Computed values

DFT-LDA run on monoclinic MgCd4ZnSe6 (space group Pm), substitutional chlorine impurity at the selenium site (ClSe) (site 2 of 6), 1 in 12 finished: lattice constant a = 7.286 Å, lattice constant b = 4.196 Å, lattice constant c = 10.32 Å, mean distance from the doped site to its 4 nearest neighbours = 2.697 Å, change in volume per atom = 1.155 %